Simulation summary

## Ni₂Zn₃Si (Fd-3m, cubic), (111) facet, sites: 1
RPA, on RPBE's structures results
sulfur adsorption energy in the random phase approximation: -2.24 eV

## 3R-InSe
HSE06 results
theoretical direct band gap: 1.15 eV
theoretical band gap with SOC: 1.12 eV
measured: smallest direct gap 1.35 eV (rhombohedral), band gap 1.32 eV (rhombohedral, indirect)